Zr3Si (I4/mmm); r²SCAN; Zr-4d N(E$_{F}$) per eV per Zr atom: 0.90; Si-3p N(E$_{F}$) per eV per Si atom: 0.27
FeRhCu$_{2}$ (No. 119); r²SCAN; Fe-3d N(E$_{F}$) per eV per Fe atom: 0.74; Rh-4d N(E$_{F}$) per eV per Rh atom: 0.49; Cu-3d N(E$_{F}$) per eV per Cu atom: 0.12
Ba$_{2}$AlIr$_{3}$O$_{12}$ (No. 166); r²SCAN; Ba-5d N(E$_{F}$) per eV per Ba atom: 0.031; Al-3p N(E$_{F}$) per eV per Al atom: 0.003; Ir-5d N(E$_{F}$) per eV per Ir atom: 0.31; O-2p N(E$_{F}$) per eV per O atom: 0.074
Ca$_{6}$PdPt$_{2}$ (No. 71); r²SCAN; Ca-3d N(E$_{F}$) per eV per Ca atom: 0.19; Pd-4d N(E$_{F}$) per eV per Pd atom: 0.028; Pt-5d N(E$_{F}$) per eV per Pt atom: 0.039
skutterudite EuRu$_{4}$P$_{12}$; r²SCAN; Eu-5d N(E$_{F}$) per eV per Eu atom: 0.040; Eu-4f N(E$_{F}$) per eV per Eu atom: 1.24; Ru-4d N(E$_{F}$) per eV per Ru atom: 0.25; P-3p N(E$_{F}$) per eV per P atom: 0.088
La$_{8}$Pd$_{5}$Au (No. 82); r²SCAN; La-5d N(E$_{F}$) per eV per La atom: 1.27; La-4f N(E$_{F}$) per eV per La atom: 0.16; Pd-4d N(E$_{F}$) per eV per Pd atom: 0.13; Au-5d N(E$_{F}$) per eV per Au atom: 0.074
Hf$_{2}$RhPt$_{9}$ (No. 123); r²SCAN; Hf-5d N(E$_{F}$) per eV per Hf atom: 0.21; Rh-4d N(E$_{F}$) per eV per Rh atom: 2.00; Pt-5d N(E$_{F}$) per eV per Pt atom: 0.59
Ra2LaIrO6 (Fm-3m); r²SCAN; Ra-6d N(E$_{F}$) per eV per Ra atom: 0.060; La-5d N(E$_{F}$) per eV per La atom: 0.13; La-4f N(E$_{F}$) per eV per La atom: 0.043; Ir-5d N(E$_{F}$) per eV per Ir atom: 1.81; O-2p N(E$_{F}$) per eV per O atom: 0.18
Zr$_{2}$Mn$_{3}$Fe (No. 5); r²SCAN; Zr-4d N(E$_{F}$) per eV per Zr atom: 0.93; Mn-3d N(E$_{F}$) per eV per Mn atom: 0.69; Fe-3d N(E$_{F}$) per eV per Fe atom: 0.90
ThCu$_{2}$Si$_{2}$ (No. 139); r²SCAN; Th-6d N(E$_{F}$) per eV per Th atom: 0.36; Th-5f N(E$_{F}$) per eV per Th atom: 0.30; Cu-3d N(E$_{F}$) per eV per Cu atom: 0.071; Si-3p N(E$_{F}$) per eV per Si atom: 0.17
NbNi$_{3}$ (No. 59); r²SCAN; Nb-4d N(E$_{F}$) per eV per Nb atom: 0.64; Ni-3d N(E$_{F}$) per eV per Ni atom: 0.51
Nb$_{3}$CrFe$_{8}$ (No. 160); r²SCAN; Nb-4d N(E$_{F}$) per eV per Nb atom: 0.89; Cr-3d N(E$_{F}$) per eV per Cr atom: 0.47; Fe-3d N(E$_{F}$) per eV per Fe atom: 0.46
TiNbPd$_{14}$ (No. 123); r²SCAN; Ti-3d N(E$_{F}$) per eV per Ti atom: 0.68; Nb-4d N(E$_{F}$) per eV per Nb atom: 0.94; Pd-4d N(E$_{F}$) per eV per Pd atom: 0.76
ZnAs (No. 44); r²SCAN; Zn-3d N(E$_{F}$) per eV per Zn atom: 0.018; As-4s N(E$_{F}$) per eV per As atom: 0.017; As-4p N(E$_{F}$) per eV per As atom: 0.44
Pd$_{2}$InBi (No. 57); r²SCAN; Pd-4d N(E$_{F}$) per eV per Pd atom: 0.21; In-5s N(E$_{F}$) per eV per In atom: 0.083; In-5p N(E$_{F}$) per eV per In atom: 0.38; Bi-6s N(E$_{F}$) per eV per Bi atom: 0.052; Bi-6p N(E$_{F}$) per eV per Bi atom: 0.51
Y$_{2}$Te (No. 62); r2SCAN+rVV10; Y-4d N(E$_{F}$) per eV per Y atom: 0.85; Te-5s N(E$_{F}$) per eV per Te atom: 0.010; Te-5p N(E$_{F}$) per eV per Te atom: 0.054
NpSb (No. 123); r2SCAN+rVV10; Np-6d N(E$_{F}$) per eV per Np atom: 0.54; Np-5f N(E$_{F}$) per eV per Np atom: 0.56; Sb-5s N(E$_{F}$) per eV per Sb atom: 0.017; Sb-5p N(E$_{F}$) per eV per Sb atom: 0.23
Mn2AlO6 (P-31m); r2SCAN+U; Mn-3d N(E$_{F}$) per eV per Mn atom: 0.33; Al-3p N(E$_{F}$) per eV per Al atom: 0.007; O-2p N(E$_{F}$) per eV per O atom: 0.89
Sr$_{2}$Zn$_{2}$Al (No. 12); r²SCAN; Sr-4d N(E$_{F}$) per eV per Sr atom: 0.66; Zn-3d N(E$_{F}$) per eV per Zn atom: 0.009; Al-3p N(E$_{F}$) per eV per Al atom: 0.75
2H-NbS$_{2}$; r2SCAN+rVV10; Nb-4d N(E$_{F}$) per eV per Nb atom: 1.33; S-3p N(E$_{F}$) per eV per S atom: 0.24
MgFeRh$_{4}$Al$_{2}$ (No. 123); r²SCAN; Fe-3d N(E$_{F}$) per eV per Fe atom: 0.22; Rh-4d N(E$_{F}$) per eV per Rh atom: 0.15; Al-3p N(E$_{F}$) per eV per Al atom: 0.11
NbNi9Sn2 (P4/mmm); r²SCAN; Nb-4d N(E$_{F}$) per eV per Nb atom: 0.30; Ni-3d N(E$_{F}$) per eV per Ni atom: 0.33; Sn-5s N(E$_{F}$) per eV per Sn atom: 0.004; Sn-5p N(E$_{F}$) per eV per Sn atom: 0.32
Sc$_{2}$Ag$_{4}$In$_{3}$ (No. 164); r²SCAN; Sc-3d N(E$_{F}$) per eV per Sc atom: 0.98; Ag-4d N(E$_{F}$) per eV per Ag atom: 0.047; In-5s N(E$_{F}$) per eV per In atom: 0.055; In-5p N(E$_{F}$) per eV per In atom: 0.28
Y2HfAlN (P4/mmm); r²SCAN; Y-4d N(E$_{F}$) per eV per Y atom: 0.76; Hf-5d N(E$_{F}$) per eV per Hf atom: 1.28; Al-3p N(E$_{F}$) per eV per Al atom: 0.12; N-2p N(E$_{F}$) per eV per N atom: 0.084